First-principles data

## tetragonal MgLaZnIn2(100) in #119, t_film = 9.0 Å
HSE06 hybrid DFT results
work function: 3.23 eV

## orthorhombic SrGa2S4 in #66, As_S center (site 1 of 2), 1/32 substitution
r2SCAN+D3(BJ)-ATM results
calculated widest gap near the Fermi level: 1.801 eV
calculated gap between filled and empty levels: 0.849 eV
observed: undoped SrGa2S4 (orthorhombic, Fddd): band gap 4.4 eV

## cubic MnRhCoSi(110) in #216, t_film = 8.1 Å
HSE06 hybrid DFT results
density of states within about 0.2 eV of the Fermi level: 0.246 states/eV per atom
spin polarisation near the Fermi level: 31.19 %
largest spin moment on one atom: 4.226 μB

## hexagonal Ba3SnN in #194, neutral V_N center, supercell of 30 atoms
r2SCAN meta-GGA results
density of states within about 0.4 eV of the Fermi level: 0.727 states/eV per atom

## monoclinic HfNb2MoC4 in #12
DFT (PBEsol) results
lowest optical phonon at the zone centre (negative if imaginary): 52.98 cm⁻¹

## Zr2AuAg in P4/mmm, (110) surface, 8.6 Å film
HSEsol+SOC results
density of states within about 0.2 eV of the Fermi level: 0.884 states/eV per atom

## alpha-NiMoO4 in #12, W_Mo center (site 1 of 2), 1/4 substitution
r2SCAN meta-GGA results
net spin moment of the cell: 8 μB
largest spin moment on one atom: 1.667 μB

## monoclinic Tl2BiAsTe4 in #10, neutral O_i center, supercell of 32 atoms
r2SCAN meta-GGA results
calculated widest gap near the Fermi level: 0.532 eV
calculated gap between filled and empty levels: 0.000 eV